crystal	symmetry	theory	result
LaIrSn	P-62m	SG4	mean density of states in a window of roughly ±0.2 eV centred on E<sub>F</sub> 0.652 states/eV per atom
CoCu<sub>2</sub>	P-6m2	r2SCAN+rVV10	mean density of states in a window of roughly ±0.2 eV centred on E<sub>F</sub> 0.476 states/eV per atom; DOS spin polarization near E<sub>F</sub> -36.66 %; max. atomic spin moment m<sub>s</sub> 1.944 μ_B